Relaxed structures from a DFT study of F on C's site at the threading edge (a-type) dislocation in SiC (P63mc)

They can include metastable forms and reference structures, such as a clean host or a free molecule. Learned potentials proposed many of the starting structures, and made any amorphous part.

The defect in the dipole's cell (C239FSi240, charge +2, net moment 1 μB), relaxed in r2SCAN:
480
Lattice="13.9724 -16.1839 0.0157 16.7774 16.1839 -0.0009 0 0 10.0766" pbc="T T T"
Si 21.335 -8.521 0.015
Si 19.752 -5.719 0.016
Si 3.014 -3.277 0.004
Si 11.839 -3.201 0.008
Si 14.878 -3.147 0.011
Si 18.013 -3.048 0.015
Si 15.974 -0.388 0.012
Si 19.108 -0.274 0.022
Si 4.059 2.122 0.01
Si 7.641 2.115 0.022
Si 10.84 2.252 0.005
Si 9.009 4.929 0.004
Si 12.13 5.003 0.002
Si 21.19 5.184 0.007
Si 4.817 -0.771 0.052
Si 7.105 -0.802 0.075
C 5.963 -3.486 1.849
C 18.706 -0.119 1.818
C 14.859 -13.965 1.901
C 10.432 -11.26 1.888
C 13.501 -11.278 1.899
C 16.635 -11.303 1.91
C 8.996 -8.612 1.883
C 12.037 -8.613 1.894
C 15.116 -8.587 1.903
C 18.237 -8.545 1.91
C 21.335 -8.515 1.913
C 7.483 -6.028 1.876
C 10.497 -5.976 1.888
C 13.521 -5.908 1.898
C 16.608 -5.841 1.902
C 19.762 -5.687 1.916
C 22.897 -5.717 1.905
C 8.898 -3.379 1.885
C 3.038 -3.272 1.888
C 11.83 -3.228 1.899
C 14.859 -3.164 1.906
C 24.642 -3.07 1.907
C 17.985 -3.046 1.919
C 21.379 -2.824 1.897
C 4.726 -0.665 1.919
C 7.28 -0.744 1.915
C 1.889 -0.488 1.869
C 9.956 -0.526 1.875
C 12.9 -0.448 1.887
C 15.896 -0.387 1.895
C 26.589 -0.415 1.893
C 29.636 -0.444 1.893
C 23.556 -0.308 1.873
C 4.117 2.107 1.901
C 7.5 2.07 1.908
C 10.767 2.222 1.898
C 28.528 2.246 1.893
C 13.87 2.299 1.891
C 25.508 2.303 1.882
C 16.838 2.407 1.878
C 19.766 2.518 1.892
C 22.584 2.454 1.881
C 5.823 4.833 1.897
C 8.977 4.9 1.904
C 12.103 4.98 1.895
C 15.161 5.035 1.887
C 24.191 5.004 1.874
C 18.174 5.079 1.878
C 21.187 5.116 1.873
C 22.726 7.63 1.876
C 10.471 7.688 1.895
C 13.57 7.698 1.89
C 16.623 7.702 1.885
C 19.657 7.676 1.879
C 21.206 10.201 1.874
C 18.188 10.32 1.883
C 12.068 10.389 1.888
C 15.152 10.369 1.886
C 16.838 13.027 1.887
C 13.788 13.059 1.888
Si 13.228 -14.859 2.527
Si 11.928 -12.165 2.525
Si 15.026 -12.179 2.526
Si 10.502 -9.502 2.524
Si 13.567 -9.497 2.528
Si 16.675 -9.481 2.53
Si 19.792 -9.487 2.53
Si 8.999 -6.879 2.524
Si 5.949 -6.839 2.523
Si 12.026 -6.848 2.527
Si 15.089 -6.787 2.529
Si 18.214 -6.69 2.532
Si 21.327 -6.647 2.533
Si 4.453 -4.271 2.519
Si 7.453 -4.322 2.521
Si 10.413 -4.232 2.527
Si 13.393 -4.128 2.53
Si 16.486 -4.043 2.534
Si 26.16 -4.01 2.533
Si 22.978 -3.883 2.538
Si 19.714 -3.793 2.548
Si 5.985 -1.814 2.536
Si 8.698 -1.664 2.542
Si 3.222 -1.525 2.542
Si 11.522 -1.456 2.532
Si 14.49 -1.384 2.53
Si 28.05 -1.351 2.529
Si 17.533 -1.288 2.545
Si 24.985 -1.302 2.525
Si 5.719 1.01 2.476
Si 9.269 1.208 2.511
Si 2.388 1.267 2.508
Si 12.421 1.331 2.52
Si 15.454 1.395 2.522
Si 23.963 1.442 2.509
Si 26.945 1.353 2.523
Si 21.154 1.472 2.467
Si 18.362 1.558 2.512
Si 4.216 3.93 2.505
Si 7.42 3.915 2.505
Si 10.591 4.032 2.516
Si 13.68 4.093 2.52
Si 25.657 4.067 2.518
Si 16.697 4.163 2.519
Si 22.652 4.202 2.513
Si 19.703 4.256 2.518
Si 8.929 6.743 2.519
Si 24.232 6.743 2.519
Si 12.037 6.787 2.52
Si 15.105 6.807 2.52
Si 18.14 6.822 2.52
Si 21.185 6.833 2.521
Si 19.67 9.4 2.522
Si 10.483 9.513 2.518
Si 13.596 9.482 2.519
Si 16.651 9.459 2.521
Si 15.276 12.139 2.519
Si 18.279 12.067 2.523
Si 17.099 14.796 2.518
Si 21.936 -1.031 2.595
C 5.956 -1.873 4.334
C 13.261 -14.865 4.427
C 11.942 -12.174 4.42
C 15.042 -12.185 4.426
C 10.505 -9.512 4.415
C 13.573 -9.503 4.423
C 16.68 -9.487 4.432
C 19.794 -9.506 4.438
C 8.998 -6.887 4.407
C 12.021 -6.858 4.418
C 5.947 -6.84 4.402
C 15.084 -6.793 4.429
C 18.215 -6.698 4.438
C 21.328 -6.665 4.44
C 4.448 -4.29 4.388
C 7.452 -4.337 4.393
C 10.402 -4.246 4.408
C 13.368 -4.141 4.423
C 16.467 -4.046 4.436
C 26.186 -4.017 4.433
C 23.003 -3.945 4.447
C 19.728 -3.789 4.449
C 8.724 -1.697 4.402
C 3.251 -1.532 4.405
C 11.482 -1.467 4.417
C 14.43 -1.399 4.421
C 28.101 -1.359 4.423
C 17.438 -1.286 4.433
C 22.193 -1.333 4.375
C 25.053 -1.302 4.42
C 5.673 1.052 4.42
C 9.253 1.187 4.426
C 2.419 1.261 4.418
C 12.386 1.312 4.424
C 26.949 1.347 4.418
C 15.444 1.375 4.423
C 23.875 1.427 4.402
C 18.42 1.559 4.414
C 4.221 3.93 4.414
C 7.414 3.881 4.418
C 10.58 4.015 4.419
C 13.668 4.074 4.419
C 16.692 4.144 4.414
C 25.657 4.052 4.412
C 22.65 4.208 4.39
C 19.699 4.256 4.393
C 8.925 6.723 4.422
C 24.231 6.74 4.405
C 12.036 6.769 4.42
C 15.104 6.793 4.414
C 18.137 6.813 4.405
C 21.182 6.839 4.399
C 19.667 9.394 4.399
C 10.493 9.489 4.423
C 13.606 9.472 4.416
C 16.658 9.451 4.408
C 15.303 12.13 4.41
C 18.298 12.06 4.401
C 17.143 14.787 4.41
F 20.045 -0.591 4.483
Si 14.881 -13.967 5.05
Si 10.442 -11.27 5.045
Si 13.512 -11.284 5.046
Si 16.639 -11.308 5.044
Si 8.998 -8.618 5.044
Si 12.039 -8.623 5.046
Si 15.116 -8.595 5.047
Si 18.237 -8.56 5.05
Si 7.48 -6.043 5.045
Si 10.491 -5.992 5.047
Si 13.511 -5.923 5.048
Si 19.76 -5.713 5.049
Si 3.054 -3.291 5.038
Si 11.804 -3.247 5.048
Si 14.823 -3.178 5.049
Si 24.68 -3.078 5.049
Si 4.792 -0.692 5.007
Si 26.648 -0.424 5.049
Si 7.504 2.038 5.046
Si 4.111 2.121 5.03
Si 10.751 2.22 5.045
Si 28.546 2.241 5.047
Si 13.852 2.287 5.048
Si 25.488 2.294 5.047
Si 19.857 2.548 5.032
Si 22.494 2.492 5.027
Si 5.822 4.82 5.035
Si 8.971 4.88 5.032
Si 12.096 4.967 5.039
Si 15.153 5.022 5.043
Si 24.198 5.006 5.042
Si 18.163 5.079 5.044
Si 21.184 5.133 5.037
Si 22.724 7.63 5.041
Si 10.476 7.667 5.037
Si 13.572 7.688 5.039
Si 16.622 7.697 5.04
Si 19.653 7.676 5.04
Si 21.201 10.188 5.042
Si 18.194 10.314 5.038
Si 12.082 10.379 5.038
Si 15.164 10.362 5.038
Si 16.866 13.017 5.037
Si 13.824 13.053 5.035
Si 21.334 -8.534 5.051
Si 16.6 -5.851 5.052
Si 22.918 -5.764 5.054
Si 5.954 -3.534 5.055
Si 8.885 -3.427 5.055
Si 17.954 -3.049 5.058
Si 21.459 -2.943 5.068
Si 7.249 -0.987 5.103
Si 9.933 -0.55 5.066
Si 1.93 -0.5 5.057
Si 12.856 -0.469 5.053
Si 29.683 -0.454 5.054
Si 15.819 -0.407 5.055
Si 23.61 -0.336 5.058
Si 18.65 -0.134 5.104
Si 16.852 2.398 5.058
C 14.873 -13.965 6.943
C 10.438 -11.255 6.929
C 13.506 -11.273 6.935
C 16.631 -11.301 6.939
C 9.002 -8.591 6.923
C 12.037 -8.602 6.932
C 15.115 -8.585 6.94
C 18.236 -8.563 6.948
C 7.484 -6.006 6.918
C 10.49 -5.954 6.927
C 13.514 -5.9 6.937
C 16.607 -5.844 6.948
C 5.953 -3.503 6.91
C 8.865 -3.353 6.916
C 3.046 -3.284 6.905
C 11.801 -3.221 6.929
C 14.841 -3.164 6.938
C 17.978 -3.066 6.95
C 24.619 -3.061 6.944
C 5.132 -0.783 6.877
C 6.763 -0.804 6.895
C 2.051 -0.508 6.937
C 9.784 -0.544 6.94
C 12.835 -0.463 6.937
C 29.701 -0.452 6.941
C 15.86 -0.408 6.941
C 26.629 -0.42 6.938
C 18.852 -0.296 6.933
C 23.588 -0.334 6.927
C 4.114 2.121 6.929
C 7.582 2.101 6.939
C 10.789 2.236 6.938
C 28.545 2.244 6.934
C 13.873 2.294 6.937
C 25.513 2.295 6.926
C 16.872 2.358 6.937
C 22.604 2.521 6.889
C 19.775 2.552 6.895
C 5.832 4.81 6.936
C 8.995 4.912 6.927
C 12.112 4.988 6.931
C 15.17 5.027 6.929
C 24.201 5.037 6.918
C 18.172 5.098 6.92
C 21.186 5.161 6.906
C 10.474 7.691 6.933
C 13.575 7.702 6.929
C 16.624 7.714 6.922
C 19.652 7.701 6.914
C 22.726 7.661 6.915
C 21.2 10.216 6.914
C 18.19 10.33 6.917
C 12.065 10.398 6.931
C 15.158 10.379 6.925
C 16.86 13.029 6.919
C 13.798 13.064 6.923
C 21.335 -8.533 6.95
C 19.751 -5.722 6.95
C 22.886 -5.723 6.955
C 21.318 -2.849 6.96
Si 4.579 -2.495 7.544
Si 22.329 0.815 7.541
Si 20.097 0.858 7.548
Si 24.122 3.306 7.55
Si 16.526 -13.102 7.571
Si 13.361 -13.049 7.567
Si 11.991 -10.373 7.565
Si 15.083 -10.387 7.567
Si 18.23 -10.418 7.57
Si 8.963 -10.326 7.564
Si 7.491 -7.721 7.564
Si 10.519 -7.712 7.565
Si 13.564 -7.693 7.567
Si 16.658 -7.666 7.569
Si 19.777 -7.595 7.571
Si 22.881 -7.576 7.575
Si 5.958 -5.189 7.565
Si 8.961 -5.102 7.568
Si 11.961 -5.009 7.565
Si 15.013 -4.965 7.567
Si 18.125 -4.881 7.569
Si 24.501 -4.862 7.568
Si 21.313 -4.758 7.574
Si 7.34 -2.547 7.565
Si 10.237 -2.328 7.564
Si 13.238 -2.254 7.565
Si 16.302 -2.195 7.571
Si 26.277 -2.193 7.567
Si 19.478 -2.06 7.56
Si 23.097 -2.082 7.569
Si 3.76 0.348 7.565
Si 8.078 0.35 7.581
Si 0.575 0.448 7.559
Si 11.212 0.459 7.569
Si 14.26 0.515 7.572
Si 25.189 0.534 7.57
Si 28.232 0.477 7.57
Si 17.252 0.591 7.59
Si 5.84 2.942 7.571
Si 9.123 3.106 7.561
Si 12.276 3.199 7.564
Si 27.076 3.167 7.563
Si 15.32 3.255 7.567
Si 18.265 3.367 7.556
Si 21.198 3.474 7.572
Si 7.39 5.79 7.557
Si 10.523 5.871 7.558
Si 13.619 5.918 7.56
Si 16.65 5.963 7.561
Si 19.664 5.988 7.562
Si 22.718 5.951 7.562
Si 21.193 8.504 7.56
Si 12.029 8.599 7.558
Si 15.107 8.607 7.558
Si 18.148 8.587 7.559
Si 19.732 11.153 7.557
Si 13.647 11.283 7.555
Si 16.713 11.259 7.556
Si 18.431 13.901 7.555
Si 15.396 13.959 7.554
C 8.951 -10.322 9.445
C 7.493 -7.706 9.442
C 5.963 -5.157 9.436
C 4.527 -2.479 9.429
C 7.398 -2.507 9.432
C 3.579 0.376 9.434
C 8.275 0.388 9.436
C 0.482 0.461 9.443
C 22.046 0.832 9.435
C 20.402 0.865 9.443
C 27.041 3.177 9.45
C 24.093 3.306 9.43
C 18.307 3.367 9.435
C 21.202 3.511 9.433
C 16.665 5.967 9.447
C 19.668 6 9.438
C 22.722 5.963 9.437
C 21.198 8.514 9.441
C 18.146 8.594 9.445
C 19.721 11.162 9.447
C 16.698 11.27 9.45
C 18.385 13.915 9.446
C 15.349 13.968 9.449
C 16.501 -13.094 9.475
C 13.327 -13.04 9.463
C 11.977 -10.365 9.457
C 15.073 -10.379 9.468
C 18.231 -10.418 9.477
C 10.52 -7.702 9.453
C 13.565 -7.68 9.463
C 16.662 -7.657 9.471
C 19.776 -7.58 9.479
C 22.881 -7.566 9.478
C 8.977 -5.082 9.451
C 11.975 -4.988 9.461
C 15.031 -4.948 9.467
C 18.138 -4.864 9.474
C 24.488 -4.853 9.469
C 21.314 -4.749 9.482
C 10.286 -2.3 9.454
C 13.29 -2.235 9.463
C 16.361 -2.178 9.473
C 26.228 -2.186 9.467
C 19.551 -2.057 9.482
C 23.045 -2.082 9.469
C 11.319 0.482 9.451
C 14.356 0.534 9.46
C 25.063 0.548 9.456
C 28.151 0.488 9.46
C 17.398 0.61 9.46
C 5.846 2.898 9.469
C 9.153 3.12 9.469
C 12.314 3.213 9.461
C 15.361 3.269 9.451
C 7.391 5.794 9.464
C 10.534 5.882 9.462
C 13.633 5.928 9.455
C 12.027 8.608 9.456
C 15.107 8.614 9.451
C 13.63 11.293 9.452
Si 14.827 -13.958 10.086
Si 13.488 -11.265 10.085
Si 16.616 -11.293 10.089
Si 10.423 -11.245 10.081
Si 8.997 -8.584 10.081
Si 12.034 -8.595 10.083
Si 15.111 -8.577 10.086
Si 18.235 -8.555 10.088
Si 7.485 -5.987 10.081
Si 10.5 -5.947 10.083
Si 13.525 -5.888 10.085
Si 16.616 -5.833 10.085
Si 22.888 -5.718 10.084
Si 5.955 -3.442 10.059
Si 8.9 -3.338 10.081
Si 24.595 -3.052 10.085
Si 21.322 -2.88 10.076
Si 1.924 -0.494 10.06
Si 9.919 -0.516 10.065
Si 12.926 -0.444 10.078
Si 26.536 -0.409 10.084
Si 29.621 -0.442 10.084
Si 23.394 -0.301 10.079
Si 13.923 2.311 10.081
Si 25.477 2.307 10.075
Si 28.503 2.252 10.083
Si 16.92 2.377 10.076
Si 19.824 2.544 10.076
Si 22.569 2.512 10.068
Si 5.832 4.816 10.074
Si 15.187 5.043 10.078
Si 24.188 5.04 10.074
Si 18.192 5.106 10.077
Si 10.48 7.701 10.075
Si 13.577 7.713 10.076
Si 16.627 7.72 10.078
Si 19.656 7.714 10.079
Si 22.73 7.671 10.078
Si 21.204 10.234 10.078
Si 18.179 10.336 10.078
Si 12.057 10.407 10.072
Si 15.146 10.387 10.075
Si 16.824 13.041 10.076
Si 13.765 13.074 10.074

The defect in the dipole's cell (C239FSi240, charge -1), relaxed in r2SCAN:
480
Lattice="13.9724 -16.1839 0.0157 16.7774 16.1839 -0.0009 0 0 10.0766" pbc="T T T"
Si 21.336 -8.527 0.014
Si 19.756 -5.718 0.017
Si 22.883 -5.719 0.014
Si 3.008 -3.276 0.006
Si 8.898 -3.331 0.011
Si 11.845 -3.198 0.011
Si 14.889 -3.14 0.013
Si 18.028 -3.035 0.021
Si 24.581 -3.046 0.017
Si 21.317 -2.876 0.015
Si 9.934 -0.52 0.009
Si 12.943 -0.443 0.011
Si 15.995 -0.379 0.026
Si 23.38 -0.294 0.012
Si 4.054 2.113 0.011
Si 7.65 2.104 0.025
Si 10.85 2.245 0.006
Si 9.012 4.92 0.003
Si 21.188 5.186 0.008
Si 16.815 13.042 0.001
Si 13.752 13.078 -0.001
Si 4.801 -0.776 0.078
Si 7.103 -0.801 0.112
Si 19.114 -0.258 0.091
C 5.954 -3.479 1.85
C 14.852 -13.964 1.899
C 10.428 -11.254 1.886
C 13.498 -11.274 1.897
C 16.633 -11.306 1.908
C 8.995 -8.602 1.882
C 12.036 -8.607 1.892
C 15.117 -8.586 1.901
C 18.237 -8.551 1.909
C 21.335 -8.527 1.912
C 7.481 -6.015 1.876
C 10.497 -5.966 1.888
C 13.524 -5.906 1.897
C 16.613 -5.838 1.902
C 19.764 -5.696 1.917
C 22.898 -5.728 1.909
C 8.897 -3.362 1.887
C 3.022 -3.272 1.888
C 11.839 -3.224 1.9
C 14.868 -3.164 1.905
C 24.634 -3.07 1.913
C 17.996 -3.042 1.919
C 21.384 -2.845 1.908
C 7.276 -0.753 1.941
C 4.669 -0.688 1.926
C 1.842 -0.494 1.874
C 10.011 -0.541 1.887
C 12.935 -0.455 1.893
C 15.918 -0.393 1.904
C 26.575 -0.412 1.893
C 29.611 -0.444 1.895
C 23.549 -0.301 1.867
C 18.856 -0.145 1.872
C 4.115 2.097 1.897
C 7.511 2.063 1.907
C 10.778 2.219 1.897
C 13.882 2.298 1.89
C 25.498 2.307 1.882
C 28.52 2.251 1.891
C 16.86 2.399 1.881
C 19.773 2.534 1.879
C 22.575 2.471 1.855
C 5.824 4.823 1.895
C 8.981 4.893 1.904
C 12.108 4.976 1.894
C 15.167 5.032 1.886
C 24.189 5.015 1.874
C 18.174 5.086 1.877
C 21.185 5.128 1.872
C 22.724 7.641 1.876
C 10.473 7.679 1.895
C 13.57 7.695 1.89
C 16.621 7.705 1.884
C 19.655 7.683 1.878
C 21.2 10.208 1.875
C 18.18 10.323 1.883
C 12.063 10.387 1.89
C 15.146 10.37 1.887
C 16.824 13.028 1.888
C 13.778 13.06 1.889
Si 13.216 -14.86 2.525
Si 11.921 -12.163 2.523
Si 15.022 -12.18 2.523
Si 10.498 -9.497 2.522
Si 13.566 -9.493 2.525
Si 16.676 -9.484 2.527
Si 19.793 -9.495 2.527
Si 8.997 -6.867 2.523
Si 5.947 -6.828 2.521
Si 12.026 -6.839 2.525
Si 15.094 -6.781 2.527
Si 18.22 -6.688 2.53
Si 21.328 -6.652 2.533
Si 4.447 -4.258 2.516
Si 7.45 -4.299 2.517
Si 10.412 -4.213 2.524
Si 13.401 -4.119 2.528
Si 16.5 -4.025 2.532
Si 26.146 -4.006 2.536
Si 19.724 -3.782 2.549
Si 5.965 -1.78 2.512
Si 8.71 -1.615 2.524
Si 3.189 -1.51 2.534
Si 11.546 -1.436 2.524
Si 14.518 -1.372 2.525
Si 24.959 -1.294 2.539
Si 28.03 -1.346 2.53
Si 17.609 -1.236 2.523
Si 5.735 0.963 2.469
Si 9.29 1.186 2.508
Si 2.378 1.255 2.504
Si 12.441 1.321 2.517
Si 15.48 1.385 2.518
Si 21.145 1.445 2.478
Si 23.93 1.449 2.508
Si 26.928 1.354 2.522
Si 18.406 1.505 2.491
Si 4.216 3.917 2.501
Si 7.425 3.902 2.502
Si 10.598 4.023 2.513
Si 13.69 4.086 2.518
Si 16.709 4.148 2.515
Si 25.648 4.068 2.517
Si 19.704 4.248 2.514
Si 22.646 4.196 2.506
Si 8.931 6.734 2.518
Si 24.229 6.748 2.518
Si 12.039 6.779 2.519
Si 15.107 6.802 2.519
Si 18.139 6.821 2.519
Si 21.184 6.836 2.52
Si 19.666 9.405 2.521
Si 10.478 9.507 2.52
Si 13.591 9.481 2.519
Si 16.645 9.46 2.52
Si 15.264 12.142 2.519
Si 18.27 12.072 2.522
Si 17.074 14.803 2.516
Si 22.962 -3.874 2.556
Si 21.947 -1.049 2.665
C 5.95 -1.869 4.329
C 13.252 -14.864 4.425
C 11.938 -12.169 4.418
C 15.037 -12.185 4.423
C 10.503 -9.508 4.414
C 13.572 -9.501 4.421
C 16.679 -9.489 4.429
C 19.793 -9.515 4.437
C 8.997 -6.88 4.406
C 12.022 -6.854 4.417
C 5.945 -6.834 4.401
C 15.086 -6.791 4.428
C 18.216 -6.703 4.437
C 21.325 -6.682 4.441
C 4.442 -4.285 4.388
C 7.451 -4.33 4.393
C 10.406 -4.241 4.407
C 13.375 -4.137 4.422
C 16.474 -4.042 4.435
C 26.176 -4.016 4.436
C 8.736 -1.694 4.403
C 3.234 -1.531 4.407
C 11.499 -1.464 4.419
C 14.446 -1.398 4.421
C 22.251 -1.393 4.364
C 28.101 -1.357 4.425
C 17.46 -1.279 4.429
C 25.073 -1.286 4.429
C 5.666 1.05 4.415
C 9.263 1.182 4.425
C 2.41 1.259 4.416
C 12.397 1.31 4.423
C 15.456 1.375 4.421
C 23.853 1.429 4.399
C 26.941 1.353 4.417
C 18.434 1.57 4.412
C 4.217 3.925 4.412
C 7.415 3.874 4.417
C 10.585 4.009 4.418
C 13.674 4.07 4.418
C 16.695 4.148 4.412
C 25.653 4.056 4.41
C 22.648 4.207 4.387
C 19.701 4.256 4.392
C 8.926 6.714 4.421
C 24.23 6.745 4.404
C 12.04 6.76 4.419
C 15.104 6.793 4.414
C 18.136 6.815 4.405
C 21.181 6.845 4.398
C 19.664 9.398 4.399
C 10.499 9.467 4.424
C 13.603 9.471 4.416
C 16.654 9.452 4.408
C 15.294 12.131 4.411
C 18.289 12.062 4.401
C 17.131 14.788 4.411
C 23.005 -4.003 4.457
C 19.73 -3.797 4.45
F 20.086 -0.53 4.596
Si 14.874 -13.97 5.046
Si 10.433 -11.269 5.042
Si 13.508 -11.283 5.043
Si 16.638 -11.311 5.04
Si 8.995 -8.613 5.042
Si 12.037 -8.619 5.043
Si 15.117 -8.592 5.044
Si 18.238 -8.56 5.046
Si 21.332 -8.54 5.049
Si 7.478 -6.033 5.042
Si 10.492 -5.984 5.044
Si 13.514 -5.917 5.046
Si 16.606 -5.844 5.049
Si 19.763 -5.704 5.045
Si 5.95 -3.524 5.047
Si 8.888 -3.419 5.05
Si 3.047 -3.286 5.035
Si 11.81 -3.241 5.045
Si 14.833 -3.172 5.046
Si 24.652 -3.067 5.039
Si 4.786 -0.704 5.002
Si 15.843 -0.411 5.05
Si 23.574 -0.366 5.038
Si 26.643 -0.423 5.048
Si 7.505 2.023 5.041
Si 4.111 2.112 5.022
Si 10.76 2.211 5.041
Si 28.533 2.241 5.044
Si 13.868 2.28 5.045
Si 25.46 2.288 5.038
Si 16.874 2.396 5.05
Si 19.897 2.535 5.035
Si 22.447 2.476 5.034
Si 5.822 4.812 5.032
Si 8.974 4.871 5.03
Si 12.103 4.959 5.037
Si 15.159 5.019 5.041
Si 24.188 5.004 5.036
Si 18.17 5.074 5.04
Si 21.184 5.13 5.03
Si 22.722 7.634 5.04
Si 10.481 7.656 5.036
Si 13.572 7.685 5.038
Si 16.622 7.696 5.038
Si 19.652 7.678 5.039
Si 21.197 10.195 5.04
Si 18.189 10.316 5.037
Si 12.075 10.38 5.037
Si 15.159 10.363 5.037
Si 16.856 13.019 5.036
Si 13.811 13.056 5.033
Si 22.921 -5.787 5.054
Si 17.969 -3.037 5.052
Si 21.498 -2.925 5.055
Si 7.253 -1.014 5.098
Si 9.945 -0.56 5.067
Si 1.919 -0.504 5.057
Si 12.874 -0.474 5.052
Si 29.673 -0.455 5.054
Si 18.659 -0.117 5.116
C 14.868 -13.965 6.94
C 10.436 -11.252 6.927
C 13.503 -11.271 6.933
C 16.63 -11.303 6.936
C 9.002 -8.586 6.922
C 12.037 -8.599 6.93
C 15.115 -8.584 6.938
C 18.236 -8.567 6.946
C 21.335 -8.54 6.949
C 7.483 -6.001 6.917
C 10.49 -5.95 6.926
C 13.516 -5.898 6.936
C 16.61 -5.843 6.946
C 19.753 -5.725 6.949
C 5.951 -3.5 6.908
C 3.041 -3.283 6.905
C 8.864 -3.35 6.916
C 11.805 -3.219 6.929
C 14.846 -3.163 6.938
C 17.984 -3.063 6.949
C 24.612 -3.061 6.942
C 5.128 -0.785 6.876
C 6.764 -0.807 6.891
C 2.042 -0.509 6.939
C 9.79 -0.546 6.944
C 12.842 -0.463 6.939
C 15.863 -0.406 6.939
C 26.627 -0.417 6.939
C 29.694 -0.45 6.942
C 23.587 -0.334 6.926
C 4.11 2.116 6.925
C 7.584 2.094 6.938
C 10.794 2.232 6.937
C 28.54 2.247 6.932
C 13.877 2.293 6.935
C 25.509 2.297 6.92
C 16.872 2.362 6.932
C 22.607 2.528 6.898
C 19.769 2.56 6.903
C 5.832 4.803 6.933
C 8.997 4.905 6.926
C 12.114 4.984 6.93
C 15.171 5.028 6.928
C 24.2 5.043 6.914
C 18.172 5.102 6.918
C 21.185 5.165 6.902
C 10.475 7.683 6.933
C 13.573 7.701 6.929
C 16.622 7.716 6.922
C 19.651 7.704 6.914
C 22.725 7.666 6.915
C 21.197 10.219 6.913
C 18.185 10.332 6.917
C 12.062 10.396 6.932
C 15.153 10.38 6.925
C 16.853 13.031 6.919
C 13.79 13.065 6.924
C 22.886 -5.737 6.958
C 21.324 -2.855 6.96
C 18.836 -0.288 6.954
Si 4.576 -2.494 7.546
Si 22.321 0.816 7.534
Si 24.117 3.307 7.549
Si 16.524 -13.106 7.568
Si 13.355 -13.049 7.565
Si 11.987 -10.372 7.563
Si 15.082 -10.387 7.564
Si 18.231 -10.421 7.567
Si 8.958 -10.323 7.561
Si 7.488 -7.717 7.562
Si 10.518 -7.707 7.564
Si 13.564 -7.689 7.565
Si 16.661 -7.662 7.567
Si 19.78 -7.593 7.569
Si 22.881 -7.58 7.577
Si 5.956 -5.184 7.564
Si 8.96 -5.096 7.568
Si 11.963 -5.004 7.564
Si 15.019 -4.96 7.566
Si 18.131 -4.873 7.568
Si 24.494 -4.859 7.567
Si 21.316 -4.75 7.573
Si 7.337 -2.544 7.571
Si 10.238 -2.327 7.566
Si 13.245 -2.253 7.566
Si 16.312 -2.188 7.571
Si 26.264 -2.189 7.565
Si 23.088 -2.075 7.569
Si 19.481 -2.046 7.57
Si 3.757 0.343 7.567
Si 8.08 0.339 7.588
Si 0.567 0.447 7.56
Si 11.22 0.454 7.573
Si 14.271 0.511 7.574
Si 25.174 0.532 7.565
Si 28.22 0.478 7.57
Si 17.253 0.594 7.603
Si 20.087 0.864 7.563
Si 5.841 2.934 7.57
Si 9.127 3.097 7.56
Si 12.283 3.192 7.562
Si 27.065 3.167 7.558
Si 15.329 3.251 7.566
Si 18.267 3.366 7.558
Si 21.195 3.472 7.574
Si 7.391 5.784 7.555
Si 10.526 5.865 7.557
Si 13.622 5.915 7.559
Si 16.652 5.962 7.56
Si 19.664 5.987 7.56
Si 22.715 5.951 7.56
Si 21.19 8.506 7.559
Si 12.026 8.598 7.557
Si 15.105 8.607 7.558
Si 18.146 8.588 7.558
Si 19.729 11.156 7.557
Si 13.64 11.286 7.555
Si 16.707 11.261 7.556
Si 18.425 13.901 7.555
Si 15.386 13.96 7.554
C 8.95 -10.314 9.443
C 7.492 -7.699 9.442
C 5.96 -5.153 9.435
C 4.52 -2.48 9.429
C 7.395 -2.503 9.437
C 3.569 0.371 9.435
C 8.274 0.379 9.444
C 22.044 0.841 9.432
C 20.397 0.873 9.444
C 27.037 3.182 9.447
C 15.365 3.272 9.45
C 24.095 3.316 9.425
C 18.305 3.375 9.434
C 21.201 3.522 9.428
C 16.665 5.97 9.445
C 19.667 6.007 9.437
C 22.721 5.97 9.435
C 21.196 8.519 9.44
C 18.143 8.597 9.445
C 19.716 11.163 9.446
C 16.692 11.271 9.45
C 18.377 13.914 9.446
C 15.341 13.969 9.449
C 14.444 -15.722 9.458
C 16.496 -13.097 9.472
C 13.323 -13.037 9.46
C 11.975 -10.361 9.455
C 15.072 -10.379 9.466
C 18.23 -10.423 9.474
C 10.52 -7.697 9.452
C 13.566 -7.678 9.462
C 16.664 -7.658 9.469
C 19.778 -7.587 9.477
C 22.881 -7.575 9.479
C 8.976 -5.077 9.451
C 11.978 -4.987 9.46
C 15.035 -4.947 9.466
C 18.143 -4.864 9.474
C 24.483 -4.853 9.471
C 21.315 -4.755 9.483
C 10.289 -2.303 9.456
C 13.296 -2.236 9.463
C 16.369 -2.175 9.473
C 26.22 -2.184 9.467
C 19.559 -2.051 9.488
C 23.04 -2.08 9.473
C 11.326 0.479 9.453
C 14.363 0.534 9.461
C 28.143 0.491 9.46
C 17.401 0.622 9.457
C 25.058 0.555 9.452
C 5.845 2.892 9.468
C 9.157 3.113 9.467
C 12.319 3.21 9.459
C 7.392 5.784 9.463
C 10.535 5.876 9.461
C 13.634 5.927 9.454
C 12.025 8.606 9.456
C 15.103 8.615 9.451
C 13.624 11.293 9.452
Si 14.82 -13.959 10.085
Si 13.485 -11.263 10.083
Si 16.615 -11.297 10.087
Si 10.418 -11.242 10.078
Si 8.995 -8.578 10.08
Si 12.034 -8.59 10.082
Si 15.113 -8.575 10.084
Si 18.237 -8.558 10.087
Si 7.483 -5.98 10.081
Si 10.5 -5.94 10.083
Si 13.53 -5.883 10.084
Si 16.623 -5.827 10.085
Si 5.951 -3.437 10.065
Si 1.909 -0.496 10.069
Si 26.52 -0.404 10.087
Si 29.607 -0.44 10.087
Si 13.934 2.307 10.081
Si 25.466 2.309 10.076
Si 28.494 2.255 10.081
Si 16.93 2.371 10.08
Si 19.826 2.549 10.082
Si 22.566 2.521 10.067
Si 5.833 4.805 10.072
Si 12.134 4.997 10.078
Si 15.191 5.039 10.077
Si 24.185 5.042 10.074
Si 18.193 5.104 10.078
Si 10.478 7.695 10.076
Si 13.575 7.711 10.076
Si 16.625 7.72 10.078
Si 19.654 7.716 10.079
Si 22.729 7.675 10.078
Si 21.201 10.239 10.079
Si 18.174 10.337 10.078
Si 12.049 10.409 10.074
Si 15.139 10.388 10.076
